Computed values

Within r2SCAN+U, MgMnWO6 in P42nm is found to have an avg. Bader vol. (Mg) of 4.5 Å^3, an avg. Bader vol. (Mn) of 6.6 Å^3, an avg. Bader vol. (W) of 8.5 Å^3 and an avg. Bader vol. (O) of 12.2 Å^3.

K2GeAs2 in Ibam was studied in r2SCAN+rVV10, where its Pugh ratio (K/G) equals 2.30, its longitudinal acoustic velocity equals 3.41 km/s, its sound velocity vT (shear mode) equals 1.79 km/s, its average sound speed v_avg equals 2.00 km/s, its θD equals 191 K and its theoretical minimum κL equals 0.40 W/m-K.

SrCaYBiO6 in P-1 was studied in r2SCAN meta-GGA, where its electric field gradient Vzz at Sr equals -4.13 ×10²¹ V/m², its EFG asymmetry parameter η at the Sr site equals 0.13, its Sr quadrupolar coupling magnitude equals 30.4 MHz, its highest Sr NQR frequency equals 5.07 MHz, its electric field gradient Vzz at Ca equals -3.50 ×10²¹ V/m² and its EFG asymmetry parameter η at the Ca site equals 0.23.

RuSi in Pnma was studied in r2SCAN meta-GGA, where its volume-normalized absorption cross section of a small nanosphere in water (400–700 nm) equals 11 μm²/μm³ and its volume-normalized absorption cross section of a small nanosphere in water (700–1350 nm) equals 4.9 μm²/μm³.